DFT results

We ran r2SCAN+rVV10 on a single Rh atom adsorbed at the B step edge (triangular microfacet) of Ru(0001) (remark: this method missed its lab check on barriers; the program warned about an electronic state; the slab's magnetism may be an artefact) and found that its upper-terrace diffusion barrier (hopping) is 0.482 eV, its step-descent barrier by hopping, from the upper step edge is 0.490 eV, its excess energy of the hop-down transition state over the terrace-hop transition state is 0.207 eV, its step-descent barrier by exchange, from the upper step edge is 0.648 eV and its ESB for descent by exchange (descent transition state relative to terrace transition state) is 0.364 eV. When a single Ru adatom at a B step (with a triangular microfacet) of Cu(111) is calculated with RPBE (remark: the same calculation in r2SCAN+rVV10 missed its lab check on barriers; the adatom is metastable, as it's lower once it enters or rearranges the surface), the upper-terrace diffusion barrier (hopping) is 0.029 eV, the edge-diffusion activation barrier at the lower step edge (hop mechanism) is 0.412 eV, the step-descent barrier by hopping, from the upper step edge is 0.756 eV, the excess energy of the hop-down transition state over the terrace-hop transition state is 0.664 eV, the step-descent barrier by exchange, from the upper step edge is 0.008 eV and the ESB for descent by exchange (descent transition state relative to terrace transition state) is -0.084 eV.